Computed values

Fe6CN2 (P-31m, no. 162), at 15 GPa | r2SCAN (remark: doubtful) | volume per atom 9.3 Å3/atom
YbSbO4 (I41/amd, no. 141) | PBEsol | electron band mass 0.33 mₑ